Computed values

Pt5Zn [Cmmm] was studied in HSE06 hybrid DFT, where its lowest optical phonon frequency at Γ (imaginary shown as negative) equals 92.23 cm⁻¹. Within HSE06+D3(BJ), Bi<sub>2</sub>GaInS<sub>2</sub> [Cm] (under +3.38% shear between [001] and [010]) is found to have a lowest optical phonon frequency at Γ (imaginary shown as negative) of 47.25 cm⁻¹.